{"compound": "(101)-oriented α-cristobalite SiO2 with a single-silanol surface concentration of 4.9 × 10¹⁴ cm⁻²", "system": "C atom (bonded to H, 2 C and Mg; one of 8 alike) of intact adsorbed Mg(EtCp)2, surface coverage 0.61 nm⁻²", "method": "PBEsol ΔSCF on r2SCAN+rVV10 geometries", "remark": "not checked against measurements", "core-level C 1s binding-energy shift (relative to C bonded to H, 2 C and Mg in gaseous Mg(EtCp)2, 1.42, 1.42 and 2.32 Å from its heavy neighbours) [eV]": -0.96}